Calculated properties

Compound & System & Functional & Remark & Result \\
\hline
amorphous HfO2 with 6.7 OH per nm² & surface O atom (bonded to H and Hf, and to Hf of the adsorbate; 0.1 Å above the adsorbate-free surface's top heavy atom) beside reacted HfCp(NMe2)3 (split into C9H17HfN2 (on O) and C2H7N (with H from the slab, with no bond to the surface)), coverage 0.84 per nm² & HSE06 ΔSCF on r²SCAN+rVV10 geometries & its lab check passed, but had no case like this; one small patch, and a learned potential made the glass; other products may be lower & core-level O 1s binding energy (from the vacuum level of the adsorbate-free surface, calibrated to one measured line) 536.03 eV; core-level O 1s binding-energy shift (relative to the substrate's own line) 1.68 eV \\
amorphous indium zinc oxide with an atomic In:Zn ratio of 1:1 & Zn atom (bonded to 4 O at 1.91 to 1.97 Å), quenched structure 4, no defects & r²SCAN with semicore states & such values missed their lab check; a learned potential made the glass & quadrupole coupling C_Q of ⁶⁷Zn 24.6 MHz \\
gas-phase dissociation SiMe2(NiPr2)⁻ → SiMe(NiPr2) + CH3⁻ & - & ωB97M-V//ωB97X-D3(BJ) & not checked against measurements & dissociation energy at 0 K 2.92 eV \\
GaEt3 adsorbed on Ru(0001), with a quarter layer of O in hcp hollows (2×2) & coverage 0.99 per nm², reacted: split into GaC4H10 (on Ru) and C2H5 (on Ru), 1 Ga-C bond opened & vdW-DF2 & not checked against measurements; other products may be lower & reactive adsorption energy from the gas (negative if exothermic) -1.37 eV \\
the aqueous cleavage of the Si-N bond of Si(NHSiH3)3-NH2 (a cluster model of silicon nitride) by H3PO4 & 3 further explicit waters, etchant at 1 mol/L, associative path & ωB97M-V/SMD//B3LYP-D4 & this method missed its lab check & Gibbs energy of the reactant complex relative to the separated reactants (25 °C) -2.2 kJ/mol; Gibbs energy of the first transition state relative to the separated reactants (Si-O forms, 25 °C) 18.3 kJ/mol; Gibbs energy of the first intermediate relative to the separated reactants (adduct, 25 °C) -21.1 kJ/mol; Gibbs energy of the second transition state relative to the separated reactants (H transfer, 25 °C) -15.4 kJ/mol; Gibbs energy of the second intermediate relative to the separated reactants (adduct, 25 °C) -28.0 kJ/mol; Gibbs energy of the third transition state relative to the separated reactants (Si-N breaks, 25 °C) -4.1 kJ/mol \\
free pair of neutral strontium and tantalum atoms & energies in the center-of-mass system, collision at zero impact parameter, lowest state found & scalar-relativistic PBE0 & not checked against measurements & distance of closest approach (at 300 eV) 0.937 Å; distance of closest approach (at 1000 eV) 0.692 Å; distance of closest approach (at 3000 eV) 0.511 Å \\
an isolated pair of neutral Na and Ge atoms & lowest electronic state found, relative to the separate atoms & scalar-relativistic PBE0 & not checked against measurements & interaction energy (1 Å apart) 56.61 eV; interaction energy (1.1 Å apart) 36.56 eV; interaction energy (1.2 Å apart) 24.48 eV; interaction energy (1.3 Å apart) 16.90 eV; interaction energy (1.4 Å apart) 11.85 eV; interaction energy (1.5 Å apart) 8.330 eV \\
unsupported (-101) nanosheet comprising 8 cationic layers of m-ZrO2 (P21/c) & H2O coverage of 2 per 35 Å² on each side & r²SCAN+rVV10 & not checked against measurements; sensitive to the arrangement of H; the k-mesh can miss a band edge & ionisation energy (mean of both faces) 6.61 eV; electron affinity (mean of both faces) 2.38 eV; calculated band gap (counting any surface states) 4.2 eV \\